| crystal | symmetry | system | functional | remark | result |
|---|---|---|---|---|---|
| hcp Ru | P63/mmc | neutral C interstitial, 36-atom cell | DFT-r2SCAN | - | electronic density of states near the Fermi level (within about 0.4 eV) 0.755 states/eV per atom |
| trigonal HfN3Ti2 | P-3m1 | - | PET-OMAD-S (machine-learned potential) | - | average volume per atom 10.0 Å^3/atom |
| orthorhombic S4VW | Amm2 | neutral S(W) center, (10-10) biaxial strain ε = -3%, 24-atom cell, relative to the pure elements | SevenNet-0 (machine-learned potential) | doubtful: it includes the strain energy of another functional's geometry | defect formation enthalpy ΔHf 5.19 eV |
| CsCl-type AlIr | - | - | SCAN | doubtful | electronic density of states near the Fermi level (within about 0.4 eV) 0.219 states/eV per atom |
| rhombohedral CdPbSTe | R3m | - | DFT-PBEsol | - | calculated Eg 0.25 eV |
| monoclinic Al2GaLi3O6 | C2/m | - | DFT-PBEsol | - | average volume per atom 8.3 Å^3/atom |
| trigonal As2GaIn2P (11-20) | P3m1 | 6.3 Å thick | DFT-r2SCAN | doubtful: it includes the strain energy of another functional's geometry | surface energy per unit area 0.62 J m⁻² |
| cubic Al12Mo | Im-3 | - | DFT-PBEsol | - | average volume per atom 16.5 Å^3/atom |
| hexagonal NZr (10-10) | P63/mmc | 5.5 Å thick | PET-OMAD-S (machine-learned potential) | - | surface energy per unit area 1.71 J m⁻² |
| Rh | - | slab model of the (111) surface, thickness of about 11 Å, with substitution of the outermost Rh by Pt | DFT-PBE | - | E_vac − EF 5.54 eV |
| trigonal Al2NP | P3m1 | Sn(P) center, -2% biaxial strain in the (0001) plane (indexed on the ordered cell), 11.1% Sn doping | DFT-PBEsol | - | lattice constant a 3.390 Å; lattice parameter c 5.959 Å; mean dopant-site bond length (CN = 4) 2.524 Å; relative change in volume per atom 2.054 % |
| hexagonal CoRh (11-20) | P-6m2 | 5.3 Å thick | PET-OMat-S (machine-learned potential) | - | surface energy per unit area 2.39 J m⁻² |
| hexagonal MoNi6Si6 (10-11) | P6/mmm | 7.4 Å thick | DFT-PBE | - | surface energy per unit area 1.71 J m⁻² |
| monoclinic BiSb3Te6 | Cm | - | HSE03 | - | calculated gap between the highest occupied and lowest unoccupied levels 0.142 eV |
| monoclinic N4SiSnZn2 | Pc | - | PET-MAD-S 1.6 (machine-learned potential) | - | ΔEf -0.55 eV/atom |
| tetragonal Cd4Se5Zn | I-4m2 | - | WC | - | ΔEf -0.55 eV/atom |
| rhombohedral Se2SnZn | R3m | isolated sheet, 1 layer thick | PBE+D3(BJ) | doubtful | ionization potential (IP) 5.29 eV |
| orthorhombic Fe3Ni2 | Fmmm | - | DFT-PBE | - | lowest zone-centre optic mode frequency (negative when imaginary) 66.48 1/cm |
| TaWS4 | Cm | sheet, 1 layer | PBE+D3(BJ) | - | E_vac − EF 5.77 eV |
| orthorhombic Al2AsInP2 | Imm2 | - | DFT-PBEsol | - | electron effective mass 0.33 m_e |
| tetragonal Ni2S2Tl (100) | I4/mmm | 7.4 Å thick | DFT-r2SCAN | - | E_vac − EF 4.65 eV |
| tetragonal GaPt6Sn | P4/mmm | - | optB88-vdW | - | electronic density of states near the Fermi level (within about 0.4 eV) 0.454 states/eV per atom |
| hexagonal BrNTi2 (11-20) | P-6m2 | 9.3 Å thick | DFT-PBE | - | E_vac − EF 3.76 eV |
| orthorhombic B2NbW (010) | Amm2 | 6.4 Å thick | DFT (LDA) | - | electronic density of states near the Fermi level (within about 0.2 eV) 0.512 states/eV per atom |